Calculations on Br diffusing interstitially in molybdenum mononitride (space group Pnma) (at rest Br takes a site of N and pushes that atom out, in the fastest direction, along [010], under 1 bar each of HBr and H2, as if the solution stayed dilute and no compound formed) with RPBE + harmonic transition-state theory on rescaled r2SCAN geometries and vibrations (remark: not checked against measurements; the defect's cell may have distorted, which slightly raises its energy; the small cell strains the interstitial, raising its energy; the small cell strains the saddle, raising its energy; the barrier along one axis is at rougher settings; one hop wasn't confirmed by a DFT saddle, so a barrier may be higher; a lower path may have been missed) yield a base-10 logarithm of the permeability in atoms per meter per second at 100 °C of -159.6, a base-10 logarithm of the permeability in atoms per meter per second at 400 °C of -81.2 and a base-10 logarithm of the permeability in atoms per meter per second at 800 °C of -44.8. With PBEsol + harmonic transition-state theory on rescaled r2SCAN geometries and vibrations, we obtain for H migration by the interstitial mechanism in MoSi2 (space group I4/mmm) (no tunneling, in the fastest direction, within the (001) plane, under 1 bar of H2, as if the solution stayed dilute and no compound formed) (remark: not checked against measurements) a base-10 logarithm of the permeability in atoms per meter per second at 100 °C of -0.3, a base-10 logarithm of the permeability in atoms per meter per second at 400 °C of 8.5 and a base-10 logarithm of the permeability in atoms per meter per second at 800 °C of 12.5. With PBEsol + harmonic transition-state theory on rescaled r2SCAN geometries and vibrations, we obtain for S diffusing interstitially in platinum (space group Fm-3m) (under 1 bar each of H2S and H2, as if the solution stayed dilute and no compound formed) (remark: not checked against measurements; run without spin, though r2SCAN would give the crystal moments; the small cell strains the interstitial, raising its energy; the small cell strains the saddle, raising its energy) a base-10 logarithm of the permeability in atoms per meter per second at 100 °C of -31.3, a base-10 logarithm of the permeability in atoms per meter per second at 400 °C of -8.6 and a base-10 logarithm of the permeability in atoms per meter per second at 800 °C of 2.1. With RPBE + harmonic transition-state theory on rescaled r2SCAN geometries and vibrations, we obtain for Br diffusing interstitially in IrAl (space group Pm-3m) (under 1 bar each of HBr and H2, as if the solution stayed dilute and no compound formed) (remark: not checked against measurements; the real crystal is probably full of vacancies, unlike this ideal one; the small cell strains the interstitial, raising its energy; the small cell strains the saddle, raising its energy) a base-10 logarithm of the permeability in atoms per meter per second at 100 °C of -140.4, a base-10 logarithm of the permeability in atoms per meter per second at 400 °C of -70.3 and a base-10 logarithm of the permeability in atoms per meter per second at 800 °C of -37.7. With r2SCAN + harmonic transition-state theory, we obtain for I diffusing interstitially in iridium dioxide (space group P4_2/mnm) (in the fastest direction, along [001], under 1 bar of I2, as if the solution stayed dilute and no compound formed) (remark: not checked against measurements; the small cell strains the interstitial, raising its energy; in at least one functional the barrier is too small to resolve; reaching this path from the most stable site may cost more) a base-10 logarithm of the permeability in atoms per meter per second at 100 °C of -104.0, a base-10 logarithm of the permeability in atoms per meter per second at 400 °C of -50.2 and a base-10 logarithm of the permeability in atoms per meter per second at 800 °C of -25.2. Calculations on N diffusing interstitially in RuTi (space group Pm-3m) (under 1 bar of N2, as if the solution stayed dilute and no compound formed) with r2SCAN+rVV10 + harmonic transition-state theory on rescaled r2SCAN geometries and vibrations (remark: not checked against measurements; beyond the dilute limit, so only a formal value) yield a base-10 logarithm of the permeability in atoms per meter per second at 100 °C of -5.4. Calculations on Cl diffusing interstitially in tungsten semicarbide (space group P-31m) (in the fastest direction, within the (001) plane, under 1 bar each of HCl and H2, as if the solution stayed dilute and no compound formed) with r2SCAN + harmonic transition-state theory (remark: not checked against measurements; reaching this path from the most stable site may cost more) yield a base-10 logarithm of the permeability in atoms per meter per second at 100 °C of -85.0, a base-10 logarithm of the permeability in atoms per meter per second at 400 °C of -39.8 and a base-10 logarithm of the permeability in atoms per meter per second at 800 °C of -18.7. With r2SCAN + harmonic transition-state theory, we obtain for Br diffusing interstitially in TiAlN2 (space group I4_1/amd) (at rest Br takes a site of N and pushes that atom out, in the fastest direction, within the (001) plane, under 1 bar of Br2, as if the solution stayed dilute and no compound formed) (remark: not checked against measurements; the small cell strains the interstitial, raising its energy; the small cell strains the saddle, raising its energy; one saddle of the network is mostly a move of host atoms, with an assumed prefactor; a lower path may have been missed) a base-10 logarithm of the permeability in atoms per meter per second at 100 °C of -174.6, a base-10 logarithm of the permeability in atoms per meter per second at 400 °C of -89.4 and a base-10 logarithm of the permeability in atoms per meter per second at 800 °C of -49.9.